{"compound": "Al1 N1", "space_group": "F-43m", "system": "under uniaxial strain of +0.75% in the [111] direction", "method": "QSGW", "computed energy band gap [eV]": 5.7, "experiment": "unstrained Al1 N1 (zincblende, F-43m): band gap = 5.34 eV"}